DFT results

* amorphous ternary oxide containing gallium and zinc in a mole ratio of 2 to 1, H atom (neighbours Ga at 1.58 Å (which has 3 O), Zn at 1.92 Å (3 O); nearest O at 2.53 and 2.62 Å) at an O vacancy holding one H (charge 0; as H on metal; the missing O was bonded to 2 Ga and 1 Zn; nearest metals Ga at 1.9 Å, Ga at 2.0 Å, Zn at 2.1 Å, Ga at 2.6 Å and Zn at 3.1 Å): LAK on r2SCAN geometries (remark: a learned potential made the glass; this form is never the stable one in HSE06) spin-up minus spin-down s-electron count in the atomic PAW sphere 0.001 electrons
* B20 rhodium silicide: r2SCAN+SOC (remark: not checked against measurements) specific Sharvin conductance, (001) plane 0.0930 ×10¹⁵ S/m², specific Sharvin conductance, (110) plane 0.0961 ×10¹⁵ S/m², specific Sharvin conductance, (111) plane 0.0978 ×10¹⁵ S/m², direction-averaged specific Sharvin conductance 0.0960 ×10¹⁵ S/m²
* Sc incorporated on an interfacial Al lattice site in a commensurate Al3Sc(111)/Ru(0001) heterostructure, most stable site, one antisite atom per 0.87 nm², matched at 3:13 surface cells, rotated by 16.1°, Ru strained by 2.7% and 2.7%: r2SCAN (remark: an idealized interface, with no sites tried inside the Ru) shortest Sc-Ru interatomic distance around the antisite 2.48 angstrom, shortest Sc-Al interatomic distance around the antisite 2.78 angstrom, distance from the Sc antisite atom to the nearest other Sc atom 2.98 angstrom, m_Hirshfeld(Sc antisite) 0.00 μB, site volume of the Sc antisite atom by Voronoi analysis 17.7 Å^3
* Ru(0001) fully covered with fcc-site H, C atom (in C2H2F3O2; bonded to 3 F and C) of reacted CF3COOH (turned into C2H2F3O2 (with H from the slab, on Ru)), coverage 0.99 per nm²: r2SCAN on r2SCAN+rVV10 geometries (remark: other products may be lower) atoms-in-molecules (AIM) charge on C in the ground state 1.88 e, Q_Bader of C (final state, incl. core-hole charge) 0.88 e, number of electrons gained by the adsorbate on core-hole formation from Bader analysis, which overestimates the charge transfer 0.40
* a-InGaZnO4 model prepared by cooling at 270 K/ps, Ga atom (neighbours O at 1.83, 1.85, 1.85 and 1.86 Å; nearest metal Zn at 3.13 Å; 3.06 Å from the defect) at interstitial H (charge 0; as H on metal; nearest metals Zn at 1.7 Å, In at 2.1 Å, Ga at 2.7 Å, Zn at 2.8 Å and Ga at 3.0 Å): r2SCAN (remark: a learned potential made the glass; the structure isn't a minimum in HSE06; this method's Ga and In couplings were 30 to 70% too small in two measured radicals; the isotropic part lacks core polarization; this form is never the stable one in HSE06) isotropic ⁶⁹Ga hyperfine interaction A_iso -26.1 MHz, smallest-magnitude principal value of the ⁶⁹Ga hyperfine tensor -25.1 MHz, ⁶⁹Ga hyperfine coupling Ayy (intermediate-magnitude principal value) -26.5 MHz, largest-magnitude principal component of the gallium-69 hyperfine interaction -26.7 MHz
* Se-substitutional O in freestanding ML 1T-ZrSe2: HSE06 (remark: such sites, shapes and spins missed their lab check) spin magnetic moment per supercell, charge state 0 0.0 μB, nearest-neighbor distance of the O atom (to Zr) in the 0 charge state 2.11 angstrom, net Bader charge of O in the 0 charge state -1.34 e
* amorphous SiO2 with 4.1 OH per nm², reaction O-H* + (O)2AlEt* → (O)3Al* + C2H6 (later ligand exchange; following O-H* + AlEt3 → O-AlEt2* + C2H6 and then O-H* + O-AlEt2* → (O)2AlEt* + C2H6; the grafted Al is bonded to two O of the surface), 1.45 nm² cell: RPBE//r2SCAN+rVV10 (remark: r2SCAN+rVV10 missed its lab check on barriers; may be largely strain; one patch of a glass that a learned potential made) forward activation energy 1.29 eV
* substrate-free ZrO2 film 8 cation layers thick, cut parallel to the (-101) plane of the monoclinic P21/c crystal, 1×2 cell, bare: one-shot HSE06 on r2SCAN+rVV10 orbitals and geometries (remark: not checked against measurements; the k-mesh can miss a band edge) energy from the valence band maximum to the vacuum level (average of both surfaces) 7.47 eV, depth of the conduction band minimum below the vacuum level, averaged over both faces 1.92 eV, calculated energy gap (counting any surface states) 5.55 eV
* the reaction SiCl3I* → SiCl3* + I* on Si-terminated C49-TiSi2(021) (axes a < c < b): harmonic transition-state theory on optB88-vdW//rev-vdW-DF2 (remark: the same calculation in rev-vdW-DF2 missed its lab check on barriers) log10 of the forward rate constant in s⁻¹ at 200 °C 11.2, log10 of the forward rate constant in s⁻¹ at 300 °C 11.5, log10 of the forward rate constant in s⁻¹ at 400 °C 11.7, log10 of the reverse reaction rate per site in s⁻¹ at unit coverages and 300 °C -0.9, log10 of the reactive sticking coefficient at 300 °C -0.9
* the gas-phase dissociation Al(tBu)Cl2 → AlCl2 + tBu: ωB97M-V//ωB97X-D3(BJ) (remark: not checked against measurements) ΔE_diss(0 K) 3.09 eV
* gaseous Ir(acac)3⁻, doublet, anion of: tris(acetylacetonato)iridium: ωB97X-D3(BJ) (remark: the ion is at best metastable) zero point energy (ZPE) 9.233 eV
* CuAu-ordered GaAlAs2 (No. 115), point defect Ba_{Ga}, an ordered alloy: r2SCAN Bader charge of the Ba atom in charge state 0 1.30 e, Bader charge of the Ba atom in charge state -1 1.29 e